[RPBE on rescaled r²SCAN geometries] RuAl [Pm-3m], free-standing 1.04 nm thick (100) film, 7 atomic layers, both faces Al-terminated, with 5.6 H atoms/nm² adsorbed in an ordered layer on the top face, 300 K, current along [010] (remark: not checked against measurements): ballistic conductance per width = 10.4 G₀/nm, ballistic conductance per cross-sectional area = 0.762 ×10¹⁵ S/m², ratio to the bulk's ballistic conductance per area = 0.614, ratio to the bulk's conductivity (at the same constant relaxation time) = 0.507, ratio to the clean film's ballistic conductance (along the same crystal direction) = 1.02
[r²SCAN] cubic iridium (Ir) [Fm-3m], suspended (111)-oriented film, 3.11 nm in thickness,, 14 layers of atoms, upper face decorated with ordered oxygen adatoms (7.8 nm⁻²), J ∥ [10-1], T = 300 K (remark: not checked against measurements): ballistic conductance per width = 57.1 G₀/nm, ballistic conductance per cross-sectional area = 1.42 ×10¹⁵ S/m², ratio to the bulk's ballistic conductance per area = 0.708, ratio to the bulk's conductivity (at the same constant relaxation time) = 0.521, ratio to the clean film's ballistic conductance (along the same crystal direction) = 0.809